the reaction MoO2Cl2* → MoOCl2* + O* on Mo(110) precovered with 7.1 NH per nm², 1.12 nm² cell / rev-vdW-DF2 (remark: this method missed its lab check on clean surfaces' barriers; the layer has a lower arrangement that the search missed; the layer rearranges into a higher form than its reference, and a lower one may exist; the search may have missed a lower arrangement of the layer) / energy of the transition state relative to the gas-phase reactant -3.96 eV / energy of the transition state less that on the clean surface, both relative to the gas 0.74 eV